GeSi7 [P-4m2], +4.5% biaxial strain in the (001) plane
functional: Tersoff (force field)
volume: 21.2 Å³/atom